NaTi2O2(AsO4) (C2/c)
functional: HSE
computed E_gap: 4.27 eV

Sr3ZnON2 (P4/mmm)
functional: HSE
computed E_gap: 1.86 eV